Calculated properties

Q: What does r²SCAN+rVV10 give for IrBi3 (space group Im-3)?
A: The mean Bader charge (Ir) is -0.79 e and the mean Bader charge (Bi) is 0.26 e.

Task: estimate the r2SCAN result for La2Mg2Ru (space group C2/c).
Answer: mean Bader charge (La) 0.82 e, mean Bader charge (Mg) 0.67 e and mean Bader charge (Ru) -2.98 e

Q: What does r2SCAN give for Sc3HfTi2N6 (space group C2/m)?
A: The mean Bader charge (Sc) is 1.79 e, the mean Bader charge (Hf) is 2.23 e, the mean Bader charge (Ti) is 1.87 e and the mean Bader charge (N) is -1.89 e.

Task: estimate the r2SCAN result for ZrIr3Si2 (space group C2/m).
Answer: mean Bader charge (Zr) 1.87 e, mean Bader charge (Ir) -1.50 e and mean Bader charge (Si) 1.31 e

Task: estimate the r2SCAN result for Sr2RhSn2 (space group C2/m).
Answer: mean Bader charge (Sr) 1.34 e, mean Bader charge (Rh) -1.19 e and mean Bader charge (Sn) -0.75 e

Q: What does r²SCAN+rVV10 give for CsZnAsTe3 (space group P21/m)?
A: The mean Bader charge (Cs) is 0.77 e, the mean Bader charge (Zn) is 0.56 e, the mean Bader charge (As) is 0.29 e and the mean Bader charge (Te) is -0.54 e.

Q: What does r²SCAN+U give for Li2Mn3SbO8 (space group P-1)?
A: The mean Bader charge (Li) is 0.91 e, the mean Bader charge (Mn) is 1.82 e, the mean Bader charge (Sb) is 3.01 e and the mean Bader charge (O) is -1.28 e.

Q: What does r2SCAN give for Ca2Pt2InGe3 (space group Cm)?
A: The mean Bader charge (Ca) is 1.39 e, the mean Bader charge (Pt) is -1.32 e, the mean Bader charge (In) is 0.20 e and the mean Bader charge (Ge) is -0.11 e.

Q: What does r2SCAN give for CsLiHgF4 (space group P21/m)?
A: The mean Bader charge (Cs) is 0.92 e, the mean Bader charge (Li) is 0.90 e, the mean Bader charge (Hg) is 1.30 e and the mean Bader charge (F) is -0.78 e.

Task: estimate the r2SCAN result for RuRhCuSi (space group F-43m).
Answer: mean Bader charge (Ru) -0.41 e, mean Bader charge (Rh) -0.56 e, mean Bader charge (Cu) 0.26 e and mean Bader charge (Si) 0.71 e

Task: estimate the r2SCAN result for Nb2WMo (space group F-43m).
Answer: mean Bader charge (Nb) 0.48 e, mean Bader charge (W) -0.65 e and mean Bader charge (Mo) -0.31 e

Q: What does r2SCAN give for Pb2CdOsO6 (space group P21/c)?
A: The mean Bader charge (Pb) is 1.47 e, the mean Bader charge (Cd) is 1.36 e, the mean Bader charge (Os) is 2.47 e and the mean Bader charge (O) is -1.13 e.